Simulation summary

ωB97M-V//ωB97X-D3(BJ) predicts that dissociative ionization of gas-phase IrCl3(NH2) by electron impact to give IrCl2(NH2)⁺ + Cl + 2e⁻ (remark: not checked against measurements) has a thermochemical threshold E$_{th}$(0 K) of 11.01 eV. B2GP-PLYP-D3(BJ)//ωB97X-D3(BJ) predicts that the dissociative attachment process e + BaI$_2$ → I⁻ + BaI in the gas phase (remark: not checked against measurements) has a thermochemical threshold E$_{th}$(0 K) of 0.73 eV. CCSD(T)//ωB97X-D3(BJ) predicts that the ionizing electron–Ru(C$_2$H$_4$)(CO) collision in the gas phase that yields the Ru(C$_2$H$_4$) cation, a neutral CO fragment and 2 free electrons (remark: not checked against measurements; a large triples correction; a ground state's spin is unsure) has a thermochemical threshold E$_{th}$(0 K) of 8.92 eV. B2GP-PLYP-D3(BJ)//ωB97X-D3(BJ) gives the gas-phase dissociative electron attachment e⁻ + BF3(SMe2) → BF2(SMe2) + F⁻ (remark: not checked against measurements) a thermochemical threshold E$_{th}$(0 K) of 3.79 eV. r2SCAN-D4//ωB97X-D3(BJ) gives the electron-induced dipolar dissociation of gaseous MoCl(CO)5 into Cl⁻ and Mo(CO)5⁺ (remark: not checked against measurements) a thermochemical threshold E$_{th}$(0 K) of 7.49 eV. ωB97M-V//ωB97X-D3(BJ) gives the gas-phase electron-impact dissociative ionization FeBr$_2$(CO)$_2$ + e⁻ → Br⁺ + FeBr(CO)$_2$ + 2e⁻ (remark: not checked against measurements; a ground state's spin is unsure) a thermochemical threshold E$_{th}$(0 K) of 14.48 eV. B2GP-PLYP-D3(BJ)//ωB97X-D3(BJ) predicts that the gas-phase ion-pair formation e⁻ + ZrF4(thf) → ZrF4⁻ + THF⁺ + e⁻ (thf: tetrahydrofuran) (remark: not checked against measurements) has a thermochemical threshold E$_{th}$(0 K) of 9.84 eV. CCSD(T)//ωB97X-D3(BJ) gives the gas-phase dissociative electron attachment e⁻ + GeMe(OH) → Ge(OH) + CH3⁻ (remark: not checked against measurements) a thermochemical threshold E$_{th}$(0 K) of 2.74 eV. ωB97M-V//ωB97X-D3(BJ) predicts that the gas-phase ion-pair formation e⁻ + Ru(CO)2(N2) → Ru(CO)2⁻ + N2⁺ + e⁻ (remark: not checked against measurements; unsure, as CCSD(T) disagrees) has a thermochemical threshold E$_{th}$(0 K) of 15.55 eV. PBE0-D3(BJ)//ωB97X-D3(BJ) predicts that the gas-phase ion-pair formation e⁻ + BMe(OH) → B(OH)⁺ + CH3⁻ + e⁻ (remark: not checked against measurements) has a thermochemical threshold E$_{th}$(0 K) of 12.18 eV. ωB97M-V//ωB97X-D3(BJ) predicts that the gas-phase dissociative ionization e⁻ + ZnEt(CF3) → ZnEt⁺ + CF3 + 2 e⁻ (remark: not checked against measurements) has a thermochemical threshold E$_{th}$(0 K) of 10.21 eV. B2GP-PLYP-D3(BJ)//ωB97X-D3(BJ) gives the InH(NiPr$_2$)⁺ + H + 2e⁻ channel in electron ionization of gaseous InH$_2$(NiPr$_2$) (remark: not checked against measurements) a thermochemical threshold E$_{th}$(0 K) of 8.74 eV. PBE0-D3(BJ)//ωB97X-D3(BJ) gives Cl atom elimination from SiH$_2$Cl upon gas-phase electron capture to leave the SiH$_2$⁻ anion (remark: not checked against measurements) a thermochemical threshold E$_{th}$(0 K) of 2.64 eV. B2GP-PLYP-D3(BJ)//ωB97X-D3(BJ) gives the gas-phase dissociative ionization e⁻ + TiCp2Me2 → TiCp2Me + CH3⁺ + 2 e⁻ (remark: not checked against measurements) a thermochemical threshold E$_{th}$(0 K) of 11.74 eV. B2GP-PLYP-D3(BJ)//ωB97X-D3(BJ) predicts that electron attachment to an isolated In(SiCl$_3$)Cl$_2$ molecule with dissociation into neutral InCl$_2$ and the SiCl$_3$⁻ anion (remark: not checked against measurements) has a thermochemical threshold E$_{th}$(0 K) of -0.30 eV. r2SCAN-D4//ωB97X-D3(BJ) gives the gas-phase dissociative electron attachment e⁻ + GeMe3(OAc) → GeMe2(OAc)⁻ + CH3 (remark: not checked against measurements) a thermochemical threshold E$_{th}$(0 K) of 1.37 eV. r2SCAN-D4//ωB97X-D3(BJ) predicts that the ionizing electron–BBr$_3$(CO) collision in the gas phase that yields the BBr$_3$ cation, a neutral CO fragment and 2 free electrons (remark: not checked against measurements) has a thermochemical threshold E$_{th}$(0 K) of 10.40 eV. PBE0-D3(BJ)//ωB97X-D3(BJ) predicts that the gas-phase dissociative ionization e⁻ + RuMe → Ru⁺ + CH3 + 2 e⁻ (remark: not checked against measurements; an atom's spin-orbit lowering may be too small) has a thermochemical threshold E$_{th}$(0 K) of 9.54 eV. ωB97M-V//ωB97X-D3(BJ) gives the formation of the C$_2$H$_4$⁺/Ni(CO)⁻ ion pair in electron collisions with free Ni(C$_2$H$_4$)(CO) molecules (remark: not checked against measurements) a thermochemical threshold E$_{th}$(0 K) of 11.43 eV. r2SCAN-D4//ωB97X-D3(BJ) predicts that the gas-phase dissociative electron attachment e⁻ + Ti(NH2)(NMe2) → Ti(NMe2) + NH2⁻ (remark: not checked against measurements; a structure keeps a stray imaginary mode; a ground state's spin is unsure) has a thermochemical threshold E$_{th}$(0 K) of 3.48 eV. ωB97M-V//ωB97X-D3(BJ) predicts that the gas-phase dissociative electron attachment e⁻ + tBuCOOH → (CH3)3CCO2 + H⁻ (parent molecule: pivalic acid) (remark: not checked against measurements) has a thermochemical threshold E$_{th}$(0 K) of 3.89 eV. B2GP-PLYP-D3(BJ)//ωB97X-D3(BJ) gives the gas-phase dissociative electron attachment e⁻ + CuCp(CNMe) → Cu(CNMe)⁻ (as loosely held pieces) + Cp (CNMe: methyl isocyanide) (remark: not checked against measurements) a thermochemical threshold E$_{th}$(0 K) of 3.20 eV. B2GP-PLYP-D3(BJ)//ωB97X-D3(BJ) predicts that the gas-phase dissociative electron attachment e⁻ + CrO2HEt → CrO2H + C2H5⁻ (remark: not checked against measurements; the double hybrid and the other functionals disagree; spin-contaminated) has a thermochemical threshold E$_{th}$(0 K) of 5.21 eV. r2SCAN-D4//ωB97X-D3(BJ) predicts that the gas-phase ion-pair formation e⁻ + SiBr(NMe2) → Si(NMe2)⁺ + Br⁻ + e⁻ (remark: not checked against measurements) has a thermochemical threshold E$_{th}$(0 K) of 7.06 eV. PBE0-D3(BJ)//ωB97X-D3(BJ) predicts that the dipolar dissociation (DD) channel e⁻ + NiHF → H⁻ + [NiF]⁺ + e⁻ (gas phase) (remark: not checked against measurements) has a thermochemical threshold E$_{th}$(0 K) of 11.33 eV. r2SCAN-D4//ωB97X-D3(BJ) gives the breakup of a free Ir(OH) molecule into atomic iridium and OH⁻ on electron capture (remark: not checked against measurements) a thermochemical threshold E$_{th}$(0 K) of 1.88 eV. CCSD(T)//ωB97X-D3(BJ) predicts that the CoCl⁺ + O + 2e⁻ channel in electron ionization of gaseous CoOCl (remark: not checked against measurements; a large triples correction) has a thermochemical threshold E$_{th}$(0 K) of 13.12 eV. CCSD(T)//ωB97X-D3(BJ) predicts that the formation of the AlH(CF$_3$)⁺/H⁻ ion pair (cation rearranged) in electron collisions with free AlH$_2$(CF$_3$) molecules (remark: not checked against measurements) has a thermochemical threshold E$_{th}$(0 K) of 8.93 eV. PBE0-D3(BJ)//ωB97X-D3(BJ) gives the dipolar dissociation (DD) channel e⁻ + NiHCl → Cl⁻ + [NiH]⁺ + e⁻ (gas phase) (remark: not checked against measurements) a thermochemical threshold E$_{th}$(0 K) of 8.45 eV. PBE0-D3(BJ)//ωB97X-D3(BJ) predicts that the gas-phase dissociative electron attachment e⁻ + GaCl3(SMe2) → GaCl2(SMe2) + Cl⁻ (remark: not checked against measurements) has a thermochemical threshold E$_{th}$(0 K) of 0.82 eV. ωB97M-V//ωB97X-D3(BJ) gives the electron-induced cleavage of a free Ti(OH)$_3$ molecule into neutral Ti(OH)$_2$, the OH⁺ fragment ion and 2 outgoing electrons (remark: not checked against measurements) a thermochemical threshold E$_{th}$(0 K) of 18.03 eV. ωB97M-V//ωB97X-D3(BJ) predicts that the gas-phase dissociative ionization e⁻ + TiF4(OMe2) → TiF3(OMe2) + F⁺ + 2 e⁻ (remark: not checked against measurements) has a thermochemical threshold E$_{th}$(0 K) of 22.73 eV.